Calculated properties

tetragonal SnRhRuNb [I-4m2] was studied in r2SCAN, where its interband imaginary permittivity ε″ at 0.5 eV equals 45, its interband imaginary permittivity ε″ at 0.75 eV equals 30, its interband imaginary permittivity ε″ at 1 eV equals 21, its interband imaginary permittivity ε″ at 1.25 eV equals 29, its interband imaginary permittivity ε″ at 1.5 eV equals 26 and its interband imaginary permittivity ε″ at 2 eV equals 28.
Within r2SCAN, tetragonal Au7PdBa2 [P-4m2] is found to have an interband imaginary permittivity ε″ at 3 eV of 9.2 and an interband imaginary permittivity ε″ at 5 eV of 6.0.
tetragonal Nb2TaZr [P4/mmm] was studied in r2SCAN, where its interband imaginary permittivity ε″ at 0.5 eV equals 98, its interband imaginary permittivity ε″ at 0.75 eV equals 37, its interband imaginary permittivity ε″ at 1 eV equals 39, its interband imaginary permittivity ε″ at 1.25 eV equals 26, its interband imaginary permittivity ε″ at 1.5 eV equals 21 and its interband imaginary permittivity ε″ at 2 eV equals 12.
Sr2Pt6SiB [R-3m] was studied in r2SCAN, where its interband imaginary permittivity ε″ at 0.5 eV equals 35, its interband imaginary permittivity ε″ at 0.75 eV equals 35, its interband imaginary permittivity ε″ at 1 eV equals 31, its interband imaginary permittivity ε″ at 1.25 eV equals 32, its interband imaginary permittivity ε″ at 1.5 eV equals 32 and its interband imaginary permittivity ε″ at 2 eV equals 18.
Eu2AgSi3 [Fddd] was studied in r2SCAN, where its interband imaginary permittivity ε″ at 3 eV equals 12 and its interband imaginary permittivity ε″ at 5 eV equals 8.5.
Within r2SCAN, ScCo2CP [Cmcm] is found to have an interband imaginary permittivity ε″ at 3 eV of 14 and an interband imaginary permittivity ε″ at 5 eV of 7.3.
Within r2SCAN, La2ScPt3Ga4 [P-4m2] is found to have an interband imaginary permittivity ε″ at 3 eV of 9.7 and an interband imaginary permittivity ε″ at 5 eV of 7.7.
TiNbTe4 [C2/m] was studied in r²SCAN+rVV10, where its interband imaginary permittivity ε″ at 3 eV equals 8.9 and its interband imaginary permittivity ε″ at 5 eV equals 7.5.
monoclinic Mo3Nb4Ta4 [C2/m] was studied in r2SCAN, where its interband imaginary permittivity ε″ at 0.5 eV equals 103, its interband imaginary permittivity ε″ at 0.75 eV equals 43, its interband imaginary permittivity ε″ at 1 eV equals 26, its interband imaginary permittivity ε″ at 1.25 eV equals 20, its interband imaginary permittivity ε″ at 1.5 eV equals 21 and its interband imaginary permittivity ε″ at 2 eV equals 23.
Within r2SCAN, tetragonal Sr5Ge2Si [I4/mcm] is found to have an interband imaginary permittivity ε″ at 3 eV of 11 and an interband imaginary permittivity ε″ at 5 eV of 5.5.
Within r2SCAN, orthorhombic Mo3V3Si2 [Pmm2] is found to have an interband imaginary permittivity ε″ at 0.5 eV of 65, an interband imaginary permittivity ε″ at 0.75 eV of 58, an interband imaginary permittivity ε″ at 1 eV of 57, an interband imaginary permittivity ε″ at 1.25 eV of 45, an interband imaginary permittivity ε″ at 1.5 eV of 38 and an interband imaginary permittivity ε″ at 2 eV of 37.
Within r2SCAN, cubic Cd2PdLi [Fm-3m] is found to have an interband imaginary permittivity ε″ at 3 eV of 7.0 and an interband imaginary permittivity ε″ at 5 eV of 2.6.
Within r²SCAN+rVV10, orthorhombic Tl2KSb [Cmcm] is found to have an interband imaginary permittivity ε″ at 0.5 eV of 17, an interband imaginary permittivity ε″ at 0.75 eV of 18, an interband imaginary permittivity ε″ at 1 eV of 16, an interband imaginary permittivity ε″ at 1.25 eV of 14, an interband imaginary permittivity ε″ at 1.5 eV of 13 and an interband imaginary permittivity ε″ at 2 eV of 19.
tetragonal Ag4Y3La [P4/mmm] was studied in r2SCAN, where its interband imaginary permittivity ε″ at 3 eV equals 8.1 and its interband imaginary permittivity ε″ at 5 eV equals 5.9.
Sr3Cu2Ge3 [Cmcm] was studied in r2SCAN, where its interband imaginary permittivity ε″ at 3 eV equals 9.1 and its interband imaginary permittivity ε″ at 5 eV equals 5.8.
tetragonal Sn2YGe [P4/mmm] was studied in r2SCAN, where its interband imaginary permittivity ε″ at 0.5 eV equals 109, its interband imaginary permittivity ε″ at 0.75 eV equals 78, its interband imaginary permittivity ε″ at 1 eV equals 41, its interband imaginary permittivity ε″ at 1.25 eV equals 33, its interband imaginary permittivity ε″ at 1.5 eV equals 27 and its interband imaginary permittivity ε″ at 2 eV equals 23.
Within r2SCAN, tetragonal SnRhNiTi [I-4m2] is found to have an interband imaginary permittivity ε″ at 0.5 eV of 23, an interband imaginary permittivity ε″ at 0.75 eV of 28, an interband imaginary permittivity ε″ at 1 eV of 30, an interband imaginary permittivity ε″ at 1.25 eV of 28, an interband imaginary permittivity ε″ at 1.5 eV of 31 and an interband imaginary permittivity ε″ at 2 eV of 22.
Within r2SCAN, cubic Zn2NiSc [F-43m] is found to have an interband imaginary permittivity ε″ at 3 eV of 9.6 and an interband imaginary permittivity ε″ at 5 eV of 9.0.
rhombohedral AlGa2Pt4Mg [R-3m] was studied in r2SCAN, where its interband imaginary permittivity ε″ at 0.5 eV equals 46, its interband imaginary permittivity ε″ at 0.75 eV equals 65, its interband imaginary permittivity ε″ at 1 eV equals 42, its interband imaginary permittivity ε″ at 1.25 eV equals 25, its interband imaginary permittivity ε″ at 1.5 eV equals 12 and its interband imaginary permittivity ε″ at 2 eV equals 10.
ZrCuIn [F-43m] was studied in r2SCAN, where its interband imaginary permittivity ε″ at 3 eV equals 14 and its interband imaginary permittivity ε″ at 5 eV equals 5.7.
Within r2SCAN, orthorhombic Al8Au5Y2Si2 [Cmmm] is found to have an interband imaginary permittivity ε″ at 0.5 eV of 82, an interband imaginary permittivity ε″ at 0.75 eV of 57, an interband imaginary permittivity ε″ at 1 eV of 37, an interband imaginary permittivity ε″ at 1.25 eV of 23, an interband imaginary permittivity ε″ at 1.5 eV of 15 and an interband imaginary permittivity ε″ at 2 eV of 8.9.
Within r2SCAN, tetragonal Ti2HfSi2 [P4/mbm] is found to have an interband imaginary permittivity ε″ at 3 eV of 15 and an interband imaginary permittivity ε″ at 5 eV of 9.7.
tetragonal ordered BaAg2Sb1.5As0.5 [P-4m2] was studied in r²SCAN+rVV10, where its interband imaginary permittivity ε″ at 3 eV equals 14 and its interband imaginary permittivity ε″ at 5 eV equals 6.8.
tetragonal Zn4Ag3MgSr2 [P-4m2] was studied in r2SCAN, where its interband imaginary permittivity ε″ at 3 eV equals 3.8 and its interband imaginary permittivity ε″ at 5 eV equals 3.1.